DFT results

Q: What does RPBE on r2SCAN geometries give for an added Be atom in a-Ru50Zr50 (initially placed in the largest voids and relaxed, averaged over sites) (remark: not checked against measurements; a learned potential made the glass; some hops end in hardly any well)?
A: The solution energy at the easiest hop's saddle (against bulk Be) is 0.50 eV.

Q: What does RPBE on r2SCAN geometries give for an extra Ag atom in amorphous Ir45Ta55 (relaxed from the largest voids, mean over sites) (remark: not checked against measurements; a learned potential made the glass; other atoms move most in some hops)?
A: The solution energy at the easiest hop's saddle (against bulk Ag) is 3.31 eV.

Q: What does DFT-r2SCAN give for an added Ga atom in a-TaC (initially placed in the largest voids and relaxed, averaged over sites) (remark: this method missed its lab check; a learned potential made the glass; the glass settled further at some sites; an estimate, as the glass settled further at some sites; a lower path may be missing; other atoms move most in some hops; single hops understate the barrier to diffusion)?
A: The solution energy at the easiest hop's saddle (against bulk Ga) is 2.40 eV.

Q: What does PBEsol on r2SCAN geometries give for an added Ta atom in a-Ru70Ta30 (initially placed in the largest voids and relaxed, averaged over sites) (remark: not checked against measurements; a learned potential made the glass; other atoms move most in some hops)?
A: The solution energy at the easiest hop's saddle (against bulk Ta) is 1.62 eV.

Q: What does DFT-r2SCAN give for an added Sn atom in a-Ir45Ta55 (initially placed in the largest voids and relaxed, averaged over sites) (remark: not checked against measurements; a learned potential made the glass; other atoms move most in some hops)?
A: The solution energy at the easiest hop's saddle (against bulk Sn) is 2.45 eV.

Task: estimate the RPBE on r2SCAN geometries result for an extra P atom in amorphous Ta2N (relaxed from the largest voids, mean over sites) (remark: the same calculation in r2SCAN missed its lab check; a learned potential made the glass; the glass settled further at some sites; other atoms move most in some hops; an estimate, as the glass settled further at some sites; single hops understate the barrier to diffusion).
Answer: solution energy at the easiest hop's saddle (against bulk P) 0.29 eV

Task: estimate the PBEsol on r2SCAN geometries result for an added Bi atom in a-Ta50C25N25 (initially placed in the largest voids and relaxed, averaged over sites) (remark: the same calculation in r2SCAN missed its lab check; a learned potential made the glass; other atoms move most in some hops; an estimate, as the glass settled further at some sites; single hops understate the barrier to diffusion).
Answer: solution energy at the easiest hop's saddle (against bulk Bi) 5.83 eV

Task: estimate the RPBE on r2SCAN geometries result for an added Si atom in a-W2C (initially placed in the largest voids and relaxed, averaged over sites) (remark: the same calculation in r2SCAN missed its lab check; a learned potential made the glass; an estimate, as the glass settled further at some sites; the glass settled further at some sites; other atoms move most in some hops; single hops understate the barrier to diffusion).
Answer: solution energy at the easiest hop's saddle (against bulk Si) 2.15 eV

Task: estimate the DFT-r2SCAN result for an extra Y atom in amorphous W39Si23N38 (relaxed from the largest voids, mean over sites) (remark: this method missed its lab check; a learned potential made the glass; an estimate, as the glass settled further at some sites; a lower path may be missing; the glass settled further at some sites; single hops understate the barrier to diffusion).
Answer: solution energy at the easiest hop's saddle (against bulk Y) 0.29 eV

Task: estimate the DFT-r2SCAN result for an added Sb atom in a-Ru70Ta30 (initially placed in the largest voids and relaxed, averaged over sites) (remark: not checked against measurements; a learned potential made the glass; other atoms move most in some hops).
Answer: solution energy at the easiest hop's saddle (against bulk Sb) 1.99 eV

Q: What does DFT-r2SCAN give for an added Ta atom in a-W50Si20N30 (initially placed in the largest voids and relaxed, averaged over sites) (remark: this method missed its lab check; a learned potential made the glass; other atoms move most in some hops; an estimate, as the glass settled further at some sites; a lower path may be missing; some hops don't start from their lowest state; single hops understate the barrier to diffusion)?
A: The solution energy at the easiest hop's saddle (against bulk Ta) is 1.70 eV.

Task: estimate the DFT-r2SCAN result for an added K atom in a-Ta4N5 (initially placed in the largest voids and relaxed, averaged over sites) (remark: this method missed its lab check; a learned potential made the glass; an estimate, as the glass settled further at some sites; single hops understate the barrier to diffusion).
Answer: solution energy at the easiest hop's saddle (against bulk K) 4.74 eV

Task: estimate the PBEsol on r2SCAN geometries result for an added In atom in a-Ru50Ti50 (initially placed in the largest voids and relaxed, averaged over sites) (remark: not checked against measurements; a learned potential made the glass; some hops end in hardly any well).
Answer: solution energy at the easiest hop's saddle (against bulk In) 1.22 eV